GGA-PBEsol predicts that Te at the Σ5 symmetric tilt grain boundary on the (210) plane with [001] tilt axis in fcc Cu (one impurity atom per 0.86 nm²) (remark: only its sign in r2SCAN was checked against measurements) has a free-surface minus interface segregation energy per solute atom (Rice-Wang, negative = embrittling), with the solute at its as-cleaved surface site of -2.10 eV.